DFT results

According to PBEsol, Cl substituting for Si at the coincidence interface of C54 TiSi2(001) with N-terminated wurtzite AlN(000-1) (one solute per 0.79 nm² of interface, 4:9 surface-cell match, rotation angle 0.1°, AlN under 2.5% and 1.9% in-plane strain, a shortest, c longest) (remark: the same calculation in r2SCAN missed its lab check; an idealized interface, with no sites tried inside the AlN; may depend strongly on the coverage; the conductor would break within itself first; the fracture surfaces are metastable; includes a transfer of charge that parted faces wouldn't have) has a change in ideal work of separation per segregant atom, Rice-Wang thermodynamic model, segregant on the AlN fracture surface (negative if embrittling) of -0.43 eV. According to HSE06, N_O–Al_Hf in o-hafnia in Pca21 (charge +1, spin 1/2, on the O site with 3 Hf at a mean 2.10 Å, about C1 symmetry, nucleus: Hf with 6 O at 2.03 to 2.20 Å and 1 N at 2.34 Å, 2.34 Å from the atom with the most spin) (remark: the electron may be partly the host's own; the isotropic part lacks core polarization) has a ¹⁷⁷Hf principal hyperfine coupling constant (smallest in magnitude) of -14.3 MHz, an intermediate-magnitude principal value of the ¹⁷⁷Hf hyperfine tensor of -14.4 MHz and a largest-magnitude principal value of the ¹⁷⁷Hf hyperfine tensor of -16.2 MHz. According to HSE06, a vacant O site near the interface of orthorhombic-phase HfO2(100) on amorphous SiO2 (0.7 Å from interface 1, on the orthorhombic HfO2 side) (remark: one site in one model; a metastable level; the defect moves or rebonds away from this site; this method missed its lab check) has a trap level Et(+2/+1) referenced to EV of orthorhombic HfO2 of 5.62 eV. At the rev-vdW-DF2 level, the dissociation step *Ru(CO)4 → *Ru(CO)3 + *CO on O/Ru(0001) with 7.9 O atoms per nm² already on the surface (cell cross-section 1.02 nm^2) (remark: this method missed its lab check on clean surfaces' barriers; a ligand is bound by another atom than usual) shows a forward activation barrier from the adsorbed reactant of 0.18 eV. According to r2SCAN, Hf_Pt in platinum dialuminide in Fm-3m (Δμi ≤ 0 and vacancy E_f ≥ 0 as the only bounds on the rich limits, no limits from other compounds) (remark: not checked against measurements) has a solution energy of Hf under Pt-rich conditions, relative to bulk Hf of 4.89 eV and a solution energy of Hf under Al-rich conditions, relative to bulk Hf of 1.99 eV. According to r2SCAN, Ta_W–P_Se in 2H-tungsten diselenide (2H polytype, at the measured lattice, charge 0, Cs symmetry, local vibrational mode: the highest of 3) has a fraction of the mode's kinetic energy localized on the defect's P atom of 0.88, a fraction of the mode's kinetic energy on a W atom 2.37 Å from the defect's P atom of 0.07, a fraction of the mode's kinetic energy on a W atom 2.38 Å from the defect's P atom of 0.03 and a tilt of the defect P atom's oscillation direction away from the c-axis of 58 deg. According to ωB97M-V//ωB97X-D3(BJ), the bimolecular gas-phase insertion step SiHCl + ScCl3 → Sc(SiHCl2)Cl2 (remark: this method missed its lab check on transition metals' reaction enthalpies; a species has a lower isomer; the bond is only partly broken in the product) has a 298 K reaction enthalpy of -123.1 kJ mol⁻¹, a ΔG of reaction at 100 °C and 1 bar of -64.5 kJ mol⁻¹, a ΔG of reaction at 200 °C and 1 bar of -48.1 kJ mol⁻¹, a ΔG of reaction at 300 °C and 1 bar of -31.9 kJ mol⁻¹ and a ΔG of reaction at 400 °C and 1 bar of -15.8 kJ mol⁻¹. At the PBEsol ΔSCF on r2SCAN+rVV10 geometries level, a C atom (in C4H10In; bonded to 2 H, C and In; one of 2 alike) of the adsorbed product of the step O-H* + InEt3 → O-InEt2* + C2H6 on hydroxylated wz-ZnO(0001) (5.6 μ-OH nm⁻²) (coverage 0.92 × 10¹⁴ cm⁻²) (remark: its lab check passed, but had no case like this; the slab has an unscreened polarization field; the slab's own field lowers the top's lines by roughly 0.2 eV against the substrate's; the product may have lower forms) shows a C 1s BE (vs. E_vac of the adsorbate-free surface, one-point calibration to experiment) of 287.34 eV. According to HSE06, Li_i–Ge_Si in α-quartz silica in P3221 (charge 0, spin 1/2, about C1 symmetry, nucleus: O with 1 Si at 1.60 Å and 1 Ge at 1.78 Å, 1.78 Å from the atom with the most spin) (remark: this charge is never the stable one) has a l = 1 component of the spin population in the atom's PAW sphere of 0.051 electrons. According to HSE06 on r2SCAN geometries, an O atom (bonded to 1 Ga and 3 Zn; 3.98 Å from the defect) at interstitial H (charge -1; as a hydroxyl; nearest metals Ga at 2.5 Å, Ga at 2.6 Å, Zn at 2.6 Å, Zn at 2.9 Å and Zn at 3.4 Å) in Ga-Zn-O in the amorphous phase (Ga:Zn at. ratio 1:1) (remark: such values missed their lab check; a learned potential made the glass; metals trap two of the electrons; includes a lasting rearrangement of the glass) has a NQCC C_Q for ¹⁷O of -1.43 MHz. According to r2SCAN, an O atom (bonded to 2 In and 1 Ga; 1.92 Å from the defect) at an O vacancy (charge +2; the missing O was bonded to 3 In and 1 Ga; nearest metals Ga at 2.0 Å, In at 2.3 Å, In at 2.4 Å, In at 2.9 Å and In at 3.5 Å) in a-In–Ga–Zn–O with cation ratio In:Ga:Zn = 10:1:1 (remark: not checked against measurements; a learned potential made the glass; includes a lasting rearrangement of the glass; without the cell's charged background, about 0.2 eV higher per unit of positive charge; with the core hole its sign may differ) has an O 1s binding energy shift in the initial-state approximation, relative to the O mean in the pristine film of -0.08 eV and an O 1s BE shift (initial state only, same atom, defective minus pristine) of -0.37 eV. At the r2SCAN level, a Zn atom (bonded to 4 O; 2.69 Å from the defect) at an O vacancy holding one H (charge +1; as H on metal; the missing O was bonded to 1 Ga and 3 Zn; nearest metals Zn at 2.0 Å, Zn at 2.2 Å, Ga at 2.3 Å, Zn at 2.7 Å and Zn at 3.3 Å) in a-In–Ga–Zn–O with cation ratio In:Ga:Zn = 2:1:2 (remark: not checked against measurements; a learned potential made the glass; without the cell's charged background, about 0.2 eV higher per unit of positive charge; with the core hole its sign may differ) shows a Zn 1s binding energy shift in the initial-state approximation, relative to the Zn mean in the pristine film of 0.69 eV and a Zn 1s BE shift (initial state only, same atom, defective minus pristine) of 0.52 eV. According to PBEsol on HSE06 geometries, W_Hf in ordered Hf0.5Zr0.5O2 in Pc (polar orthorhombic phase, Hf and Zr in alternate (001) planes, charge +1, spin 1/2, about C1 symmetry, nucleus: W with 7 O at 1.93 to 2.21 Å, part of the defect and with the most spin) has an atomic spin population (Voronoi partitioning) of 0.675 electrons. At the HISS level, O-vacancy defect near the interface between SiO2 and Si(001) (depth in Si = 0.3 Å, relative to interface 1) (remark: one site in one model; one charge is only metastable; includes a wider rearrangement of the stack; its rebonding leaves an atom further out short of a bond; the same calculation in HSE06 missed its lab check) shows a thermodynamic transition level ε(+2/0) relative to the Si valence band maximum of -1.30 eV. According to HSE06 on r2SCAN geometries, a Zn atom (bonded to 5 O; to 6 O without the defect; 3.79 Å from the defect) at an O vacancy holding one H (charge -1; as H on metal; the missing O was bonded to 3 In; nearest metals In at 1.9 Å, In at 2.2 Å, In at 2.2 Å, Zn at 3.5 Å and Zn at 3.5 Å) in amorphous In-Ga-Zn oxide (In:Ga:Zn = 3:1:2) (remark: such values missed their lab check; a learned potential made the glass; it may ionize in a larger cell; metals trap two of the electrons, and in HSE06 such forms are almost never as stable as charge +1; includes a lasting rearrangement of the glass) has a ⁶⁷Zn quadrupolar coupling constant C_Q of 21.3 MHz. At the r2SCAN level, Sc_Mg–B_Mg in magnesium oxide (in the q = 0 charge state) shows a Bader partial charge q on one oxygen atom lying 1.8 Å from the defect center of -1.53 e, a Bader partial charge q on one oxygen atom lying 2.0 Å from the defect center of -1.55 e, a Bader partial charge q on one oxygen atom lying 2.3 Å from the defect center of -1.71 e, a Bader partial charge q on one magnesium atom lying 2.3 Å from the defect center of 1.66 e, a Bader partial charge q on one oxygen atom lying 2.4 Å from the defect center of -1.61 e and a Bader partial charge q on one magnesium atom lying 2.4 Å from the defect center of 1.67 e.